Crystal	Space group	Functional	Remark	Effective mass of electrons [m_e]
monoclinic Au₂Sc₂SeS₃	Cm	DFT (PBEsol)	-	0.90
Sr2La2NaLiS2Se4	Amm2	r2SCAN+SOC	-	0.58
monoclinic BaSiSe₃	C2/m	r2SCAN+D4	-	0.72
tetragonal Ag₂InBSe₄	I-4	hybrid DFT (HSE06)	-	0.13
triclinic Cu₂Al₂TeSeS₂	P1	r2SCAN+D3(BJ)-ATM	-	0.24
orthorhombic scandium indium nitride ScIn₂N₃	Immm	mTASK	-	0.15
triclinic W₂Mo₂SeS₇	P1	DFT (LDA)	-	0.68
monoclinic lead bismuth fluoride PbBiF₅	C2/c	PBEsol+D3(BJ)	-	0.54
tetragonal BeZnGe₂As₄	I-4	DFT (PBEsol)	-	0.20
tetragonal PbSiS₄	I-4	TASK	-	0.72
tetragonal sodium indium sulfide NaInS₂	I-42d	DFT (PBEsol)	-	0.27
LiBSiS4	I-4	DFT (PBEsol)	-	0.50
Al4PAs2Sb	P-4m2	DFT (PBEsol)	-	0.28
monoclinic K₂CuF₂Br₂	C2/m	r2SCAN+rVV10	doubtful	3.57
rhombohedral Sb₃AlPAs₃	R3m	DFT (r2SCAN)	doubtful: it relaxed to a cell whose proportions differ from the given one's by over 8%	0.44
Ge9Si	I-4	hybrid DFT (HSE06)	-	0.13
trigonal Ba₃HfZrSnO₉	P3m1	TASK	-	0.90
orthorhombic scandium yttrium nitride Sc₂YN₃	Pmmn	hybrid DFT (HSE06)	doubtful	0.24
tetragonal rubidium cesium zinc oxide RbCsZnO₂	I4mm	N12	-	0.53
monoclinic Mg₂SiTe₃Se	Cm	DFT (PBEsol)	-	0.63
monoclinic Ca₂OBrI	C2/m	DFT (r2SCAN)	-	0.89
trigonal hafnium tin carbide HfSn₂C₃	P3m1	hybrid DFT (HSE06)	-	0.55
CdAl4P4Te	R3m	r2SCAN+D4	-	0.34
monoclinic Cd₂MgSTe₂	Cm	TASK	-	0.22
KGeO6I	P312	DFT (r2SCAN)	-	0.63
Ba2Zn2O2SeTe	P3m1	SOGGA	-	0.20
hexagonal potassium indium oxide KInO₂	P6₃/mmc	DFT (LDA)	-	0.30
tetragonal magnesium beryllium zinc sulfide MgBe₂ZnS₄	P-42m	DFT (r2SCAN)	-	0.50
CaMnSe2O8	C2/m	r2SCAN+rVV10	-	0.52
trigonal gallium aluminum nitride GaAlN₂	P3m1	DFT (LDA)	-	0.24
cubic mercury indium bromide HgInBr	F-43m	vdW-DF2	-	0.55
KTlGeCl5Br	Imm2	DFT (r2SCAN)	-	0.46